Computed values

When barium cobalt nickel germanide (BaCoNiGe2) in I-4m2 is calculated with r2SCAN, the states at the Fermi level per eV per atom of its element (Ba 5d) is 0.25, the states at the Fermi level per eV per atom of its element (Co 3d) is 0.51, the states at the Fermi level per eV per atom of its element (Ni 3d) is 0.39, the states at the Fermi level per eV per atom of its element (Ge 4s) is 0.027 and the states at the Fermi level per eV per atom of its element (Ge 4p) is 0.32. When the La-Co-Sn compound LaCo3Sn2 in P63/mmc is calculated with r2SCAN, the states at Fermi level with spin-orbit coupling is 0.76 per eV per atom. We ran r2SCAN on Sr2Ni2Cu in Immm and found that its volume is 21.0 Å³ per atom. We ran r²SCAN+rVV10 on GeH2SI2 in Cmc21 and found that its computed least direct gap is 1.66 eV and its computed band gap with spin-orbit coupling is 1.50 eV. When NaLi2AsSe4 in I-42m is calculated with r²SCAN+SOC, the r2SCAN gap with the coupling is 1.13 eV. When Ba5Mg4Zn in P4/mmm is calculated with r2SCAN, the interband ε2 (3 eV) is 7.1 and the interband ε2 (5 eV) is 2.2. When Sc6As3TeSe2 in C2/m is calculated with r2SCAN, the plasma frequency is 3.69 eV, the rms Fermi velocity is 5.08 ×10⁵ m/s, the resistivity times mean free path is 19.2 ×10⁻¹⁶ Ω m², the lowest plasma frequency is 3.04 eV, the highest plasma frequency is 4.10 eV and the resistivity times mean free path along best axis is 16.4 ×10⁻¹⁶ Ω m². When the Mg-V-Pd compound Mg2VPd8 in C2/m is calculated with r2SCAN, the states at the Fermi level per eV per atom of its element (V 3d) is 1.77 and the states at the Fermi level per eV per atom of its element (Pd 4d) is 0.37.